formula  case  theory  remark  result
a-In–Ga–Zn–O with cation ratio In:Ga:Zn = 5:1:3  O atom (bonded to 1 In, 1 Ga and 1 Zn; to 1 In, 1 Ga and 2 Zn without the defect; 3.19 Å from the defect) at an O vacancy holding one H (charge +1; as H on metal; the missing O was bonded to 2 In and 2 Zn; nearest metals Zn at 1.7 Å, In at 2.5 Å, In at 2.7 Å, Zn at 2.8 Å and Ga at 3.1 Å)  LAK on r²SCAN geometries  such values missed their lab check; a learned potential made the glass; includes a lasting rearrangement of the glass  electric quadrupole coupling constant C_Q of the O-17 nucleus 5.78 MHz
amorphous InGaZnO4 of low density (5.24 g/cm³)  O atom (bonded to 3 Ga; to 3 Ga and 1 Zn without the defect; 3.61 Å from the defect) at an O vacancy (charge +2; the missing O was bonded to 2 In and 2 Zn; nearest metals In at 2.4 Å, Zn at 2.4 Å, Zn at 2.5 Å, In at 2.7 Å and Ga at 3.4 Å)  LAK on r²SCAN geometries  such values missed their lab check; a learned potential made the glass  electric quadrupole coupling constant C_Q of the O-17 nucleus -3.42 MHz
a-In–Ga–Zn–O with cation ratio In:Ga:Zn = 2:1:3  O atom (bonded to 2 In and 2 Zn; 2.65 Å from the defect) at an O vacancy holding one H (charge -1; as H on metal; the missing O was bonded to 1 In, 1 Ga and 2 Zn; nearest metals In at 1.9 Å, Ga at 1.9 Å, Zn at 2.4 Å, Zn at 2.4 Å and Zn at 3.4 Å)  HSE06 on r²SCAN geometries  such values missed their lab check; a learned potential made the glass; it may ionize in a larger cell; metals trap two of the electrons, and in HSE06 such forms are almost never as stable as charge +1  electric quadrupole coupling constant C_Q of the O-17 nucleus 2.63 MHz
amorphous In2O3  O atom (bonded to 3 In; 2.10 Å from the defect) at an O vacancy (charge +2; the missing O was bonded to 3 In; nearest metals In at 2.2 Å, In at 2.4 Å, In at 2.6 Å, In at 3.2 Å and In at 3.6 Å)  r²SCAN  such values missed their lab check; a learned potential made the glass  electric quadrupole coupling constant C_Q of the O-17 nucleus -4.18 MHz; asymmetry parameter η of the electric field gradient tensor 0.78
gallium zinc oxide (amorphous, 1 Ga per 5 Zn)  O atom (bonded to 2 Ga and 1 Zn; 3.38 Å from the defect) at an O vacancy (charge +2; the missing O was bonded to 1 Ga and 3 Zn; nearest metals Zn at 2.3 Å, Zn at 2.4 Å, Ga at 2.7 Å, Zn at 2.7 Å and Zn at 3.2 Å)  HSE06 on r²SCAN geometries  such values missed their lab check; a learned potential made the glass  electric quadrupole coupling constant C_Q of the O-17 nucleus 5.73 MHz
amorphous In-Ga-Zn oxide (In:Ga:Zn = 2:3:1)  O atom (neighbours Ga at 1.79 Å (which has 4 O), In at 2.09 Å (6 O); 3.47 Å from the defect) at an O vacancy (charge +2; the missing O was bonded to 1 In, 1 Ga and 1 Zn; nearest metals In at 2.8 Å, Zn at 2.9 Å, Ga at 3.1 Å, In at 3.3 Å and Ga at 3.5 Å)  HSE06 on r²SCAN geometries  such values missed their lab check; a learned potential made the glass; includes a lasting rearrangement of the glass  electric quadrupole coupling constant C_Q of the O-17 nucleus -5.68 MHz; asymmetry parameter η of the electric field gradient tensor 0.75
amorphous In-Ga-Zn oxide (In:Ga:Zn = 2:2:1)  O atom (of a hydroxyl; neighbours Ga at 1.97 Å (which has 5 O), Ga at 1.99 Å (5 O), Zn at 2.37 Å (5 O); H at 0.990 Å; 0.99 Å from the defect) at interstitial H (charge +1; as a hydroxyl; nearest metals Ga at 2.3 Å, Ga at 2.5 Å, Ga at 2.5 Å, In at 2.6 Å and Zn at 3.0 Å)  HSE06 on r²SCAN geometries  such values missed their lab check; a learned potential made the glass  electric quadrupole coupling constant C_Q of the O-17 nucleus -5.07 MHz; asymmetry parameter η of the electric field gradient tensor 0.43
a-In–Ga–Zn–O with cation ratio In:Ga:Zn = 2:1:1  O atom (bonded to 3 In and 1 Ga; 3.26 Å from the defect) at an O vacancy holding two H (charge +2; as one H on metal and a hydroxyl; the missing O was bonded to 3 In; nearest metals In at 1.9 Å, In at 2.1 Å, In at 2.3 Å, In at 3.1 Å and Ga at 3.3 Å)  LAK on r²SCAN geometries  such values missed their lab check; a learned potential made the glass  electric quadrupole coupling constant C_Q of the O-17 nucleus -2.08 MHz
a-In–Ga–Zn–O with cation ratio In:Ga:Zn = 3:1:1  O atom (bonded to 3 In at 2.09 to 2.21 Å), defect-free, quenched sample 4  LAK on r²SCAN geometries  such values missed their lab check; a learned potential made the glass; the sign means little, as η is near 1  electric quadrupole coupling constant C_Q of the O-17 nucleus 1.52 MHz
amorphous Ga2O3  O atom (bonded to 3 Ga at 1.81 to 2.06 Å), defect-free, quenched sample 1  r²SCAN  such values missed their lab check; a learned potential made the glass  electric quadrupole coupling constant C_Q of the O-17 nucleus 5.44 MHz; asymmetry parameter η of the electric field gradient tensor 0.40
a-In–Ga–Zn–O with cation ratio In:Ga:Zn = 10:1:1  O atom (bonded to 2 In and 1 Ga at 1.84 to 2.26 Å), defect-free, quenched sample 4  r²SCAN with semicore states  such values missed their lab check; a learned potential made the glass  electric quadrupole coupling constant C_Q of the O-17 nucleus 5.42 MHz
a-In–Ga–Zn–O with cation ratio In:Ga:Zn = 4:2:3  O atom (bonded to 2 In and 1 Zn at 1.87 to 2.14 Å), defect-free, quenched sample 3  HSE06 on r²SCAN geometries  such values missed their lab check; a learned potential made the glass  electric quadrupole coupling constant C_Q of the O-17 nucleus 5.82 MHz
amorphous Ga-Zn oxide (Ga:Zn = 1:1)  O atom (bonded to 2 Ga and 2 Zn; 2.74 Å from the defect) at interstitial H (charge -1; as H on metal; nearest metals Zn at 1.7 Å, Zn at 1.8 Å, Ga at 2.5 Å, Zn at 3.1 Å and Ga at 3.3 Å)  r²SCAN  such values missed their lab check; a learned potential made the glass; usually not the lowest form at this charge; the sign means little, as η is near 1  electric quadrupole coupling constant C_Q of the O-17 nucleus 3.70 MHz; asymmetry parameter η of the electric field gradient tensor 0.91
amorphous In-Ga-Zn oxide (In:Ga:Zn = 2:1:2)  O atom (bonded to 2 In and 2 Zn at 1.94 to 2.22 Å), defect-free, quenched sample 2  LAK on r²SCAN geometries  such values missed their lab check; a learned potential made the glass  electric quadrupole coupling constant C_Q of the O-17 nucleus -3.43 MHz
a-In–Ga–Zn–O with cation ratio In:Ga:Zn = 1:3:2  O atom (bonded to 2 Ga and 1 Zn at 1.85 to 1.96 Å), defect-free, quenched sample 3  r²SCAN with semicore states  such values missed their lab check; a learned potential made the glass  electric quadrupole coupling constant C_Q of the O-17 nucleus 3.85 MHz
a-In–Ga–Zn–O with cation ratio In:Ga:Zn = 1:1:2  O atom (bonded to 1 In and 3 Zn; 3.13 Å from the defect) at interstitial H (charge +1; as a hydroxyl; nearest metals Zn at 2.6 Å, In at 2.6 Å, In at 2.8 Å, Zn at 2.8 Å and Ga at 3.0 Å)  LAK on r²SCAN geometries  such values missed their lab check; a learned potential made the glass; the sign means little, as η is near 1  electric quadrupole coupling constant C_Q of the O-17 nucleus 0.99 MHz
amorphous In-Ga-Zn oxide (In:Ga:Zn = 1:2:1)  O atom (bonded to 2 In and 1 Zn at 1.93 to 2.20 Å), defect-free, quenched sample 1  r²SCAN with semicore states  such values missed their lab check; a learned potential made the glass  electric quadrupole coupling constant C_Q of the O-17 nucleus 5.59 MHz
amorphous In-Zn oxide (In:Zn = 1:2)  O atom (bonded to 3 In and 1 Zn at 2.05 to 2.20 Å), defect-free, quenched sample 2  r²SCAN with semicore states  such values missed their lab check; a learned potential made the glass  electric quadrupole coupling constant C_Q of the O-17 nucleus 2.22 MHz
indium zinc oxide (amorphous, 1 In per 1 Zn)  O atom (bonded to 2 In and 2 Zn at 1.91 to 2.18 Å), defect-free, quenched sample 2  HSE06 on r²SCAN geometries  such values missed their lab check; a learned potential made the glass  electric quadrupole coupling constant C_Q of the O-17 nucleus 1.47 MHz
amorphous In-Ga oxide (In:Ga = 3:1)  O atom (bonded to 3 In and 1 Ga; 3.47 Å from the defect) at interstitial H (charge +1; as a hydroxyl; nearest metals Ga at 2.5 Å, In at 2.7 Å, Ga at 2.9 Å, Ga at 3.2 Å and In at 3.2 Å)  HSE06 on r²SCAN geometries  such values missed their lab check; a learned potential made the glass; the sign means little, as η is near 1  electric quadrupole coupling constant C_Q of the O-17 nucleus -2.27 MHz
a-In–Ga–Zn–O with cation ratio In:Ga:Zn = 3:1:2  O atom (bonded to 3 In; 3.59 Å from the defect) at interstitial H (charge -1; as a hydroxyl; nearest metals In at 2.3 Å, In at 2.4 Å, In at 2.4 Å, In at 2.8 Å and In at 2.9 Å)  r²SCAN  such values missed their lab check; a learned potential made the glass; it may ionize in a larger cell; metals trap two of the electrons, and in HSE06 such forms are almost never as stable as charge +1  electric quadrupole coupling constant C_Q of the O-17 nucleus 5.36 MHz; asymmetry parameter η of the electric field gradient tensor 0.36
gallium zinc oxide (amorphous, 2 Ga per 1 Zn)  O atom (bonded to 3 Ga at 1.81 to 1.90 Å), defect-free, quenched sample 1  r²SCAN  such values missed their lab check; a learned potential made the glass  electric quadrupole coupling constant C_Q of the O-17 nucleus 5.99 MHz; asymmetry parameter η of the electric field gradient tensor 0.43
a-In–Ga–Zn–O with cation ratio In:Ga:Zn = 4:1:1  O atom (neighbours Ga at 1.79 Å (which has 4 O), In at 2.08 Å (5 O), In at 2.17 Å (6 O); 2.7 Å from the defect) at an O vacancy holding one H (charge +1; as H on metal; the missing O was bonded to 2 In and 1 Ga; nearest metals In at 2.0 Å, In at 2.2 Å, Ga at 2.9 Å, In at 3.3 Å and In at 3.9 Å)  r²SCAN  such values missed their lab check; a learned potential made the glass; includes a lasting rearrangement of the glass  electric quadrupole coupling constant C_Q of the O-17 nucleus -3.85 MHz; asymmetry parameter η of the electric field gradient tensor 0.66
indium gallium oxide (amorphous, 1 In per 2 Ga)  O atom (bonded to 3 Ga at 1.86 to 1.93 Å), defect-free, quenched sample 2  r²SCAN  such values missed their lab check; a learned potential made the glass  electric quadrupole coupling constant C_Q of the O-17 nucleus 5.46 MHz; asymmetry parameter η of the electric field gradient tensor 0.47
amorphous In-Ga oxide (In:Ga = 1:1)  O atom (bonded to 1 In and 2 Ga; to 1 In and 3 Ga without the defect; 3.13 Å from the defect) at an O vacancy (charge +2; the missing O was bonded to 2 In and 1 Ga; nearest metals Ga at 2.5 Å, In at 2.5 Å, In at 2.6 Å, Ga at 2.7 Å and In at 3.4 Å)  LAK on r²SCAN geometries  such values missed their lab check; a learned potential made the glass  electric quadrupole coupling constant C_Q of the O-17 nucleus 3.52 MHz